Crystal & Space group & Functional & Remark & Result \\
\hline
TiNiGe & P$\bar{6}$m2, hexagonal & r2SCAN & - & elastic Debye temperature 467.1 K \\
MgCdZn4O6 & P3 & LDA & doubtful: it includes the strain energy of another functional's geometry & formation energy -1.88 eV/atom \\